First-principles data

1. BaCaPb [No. 62]: r2SCAN+rVV10 enthalpy of formation -0.78 eV atom⁻¹